Q: What does HSE06 give for RuIrO4 [Cmmm]?
A: The maximum absolute local magnetic moment on Ru (atomic-sphere integration) is 0.97 μ_B and the maximum absolute local magnetic moment on Ir (atomic-sphere integration) is 0.43 μ_B.